Computed values

According to r²SCAN, Ca2AgAl6 (C2/m) has a 450 nm reflectance of 65 %, a 550 nm reflectance of 65 %, a 633 nm reflectance of 65 % and a 650 nm reflectance of 65 %.
According to r²SCAN, Al₄RhLa₂Ge₂ (I4/mmm, no. 139) has a K0 of 86 GPa.
At the r²SCAN level, Ag3AuIn2 (Cmmm) shows an indium 5p occupation number per atom of 2.4 and a band center ε_5p − EF of occupied In states of -3.67 eV.
At the r²SCAN level, IrNb₁₄Ti (Cmmm, no. 65) shows a Ti atomic magnetic moment μ(Ti) of 0.53 μB.
According to r²SCAN, PdNi₂Si₄ (R3̄m, no. 166) has an interband ε2 averaged over 800–2500 nm of 16.
At the r²SCAN level, Zn₃Pd₂Ir (P4/mmm, no. 123) shows a K0 of 181 GPa.
According to HSE, CuNi(SO4)2 (P21/c) has a theoretical smallest direct band-gap energy Eg,dir of 3.89 eV.
At the r²SCAN level, Sc4Ga5Al (P4/m) (remark: metallic, and in good metals electrons carry most of the heat) shows a K/G of 1.50, a longitudinal acoustic velocity of 5.83 km s⁻¹, a shear-wave speed cs of 3.47 km s⁻¹, an average speed of sound of 3.84 km s⁻¹, a ΘD of 432 K and a κ_min of 1.0 W m⁻¹ K⁻¹.
According to r²SCAN, Ni₉TaHf₂ (P4/mmm, no. 123) has a principal EFG component Vzz at the Hf site of -3.03 ×10²¹ V/m², a Hf quadrupolar asymmetry parameter ηQ of 0.00, an unsigned quadrupole coupling constant (QCC) of Hf of 247 MHz, a position of the highest-frequency peak in the hafnium NQR spectrum of 52.8 MHz, a principal EFG component Vzz at the Ta site of 7.02 ×10²¹ V/m² and a Ta quadrupolar asymmetry parameter ηQ of 0.00.
According to r²SCAN, RhTi₃ (Immm, no. 71) has a Bader partial charge averaged over Ti sites of 0.71 e and a Bader partial charge averaged over Rh sites of -2.14 e.
At the r2SCAN+rVV10 level, C₂H₂F₃NO (P2₁2₁2₁, no. 19) shows an average Bader volume of C of 4.4 Å^3, an average Bader volume of H of 3.9 Å^3, an average Bader volume of O of 17.0 Å^3, an average Bader volume of N of 13.6 Å^3 and an average Bader volume of F of 14.4 Å^3.
At the r²SCAN level, ordered Zr₀.₂Ti₀.₈Rh (P4/mmm, no. 123) shows a Ti–Rh nearest-neighbor distance of 2.59 angstrom and a Zr–Rh nearest-neighbor distance of 2.97 angstrom.
According to HSE, K4Pa3SnO12 (Im-3m) has a theoretical band gap in one spin channel of 5.29 eV.
At the r²SCAN level, Tl2MnScO6 (P1) shows an average on-site plus induced spin moment μs per Mn of 4 μB.
At the HSE level, C₇H₅NO₃S (P2₁/c, no. 14) shows a theoretical smallest direct band-gap energy Eg,dir of 4.67 eV and a theoretical energy gap including spin-orbit interaction of 4.61 eV.
According to r2SCAN+rVV10, C32H26CuN8O10 (P-1) has a magnetization of 0.015 T.
According to r²SCAN, VAgCl₆ (R3̄, no. 148) has an in-plane (ab) hole effective mass of 2.2 mₑ and a hole effective mass along c of 2.7 mₑ.
At the r²SCAN level, Cs3KCd2Pb2 (Pm) shows a formation energy per atom of -0.28 eV per atom.
According to r2SCAN+rVV10, NpPbLi₂Cl₈ (P1̄, no. 2) has a formation energy per atom of -1.94 eV per atom.
At the r2SCAN+U+rVV10 level, VNaCs₂Cl₆ (Fm3̄m, no. 225) shows an electron DOS effective mass of 5.4 mₑ, a Nc at 300 K of 3.2e+20 cm^-3, an E(next same-spin CB) − E(lowest CB) of 1.24 eV, a separation between the spin-up and spin-down conduction band minima of 1.18 eV, a mh* of 6.6 mₑ and a density of states effective mass of holes of 6.3 mₑ.
At the r²SCAN level, UNTe (P4/nmm) shows a U 6d projected DOS at the Fermi level (states/eV per U atom) of 0.090, a U 5f projected DOS at the Fermi level (states/eV per U atom) of 1.32, a N 2p projected DOS at the Fermi level (states/eV per N atom) of 0.018, a Te 5s projected DOS at the Fermi level (states/eV per Te atom) of 0.005 and a Te 5p projected DOS at the Fermi level (states/eV per Te atom) of 0.19.
According to HSE, Cm₂Sn₂O₇ (Fd3̄m, no. 227) has a theoretical band gap of 3.54 eV.
According to r²SCAN, SnZnCa₂ (Amm2, no. 38) has a real part ε1 of the complex permittivity for 633 nm light of -2.8 and an ε2 at 633 nm of 10.
According to r²SCAN, YAsP4 (P21/m) has an yttrium 4d occupation number per atom of 1.8, a mean energy of the filled yttrium 4d states measured from the valence band edge of -2.49 eV, an arsenic 4s occupation number per atom of 1.7, a mean energy of the filled arsenic 4s states measured from the valence band edge of -10.33 eV, an arsenic 4p occupation number per atom of 3.5 and a mean energy of the filled arsenic 4p states measured from the valence band edge of -2.77 eV.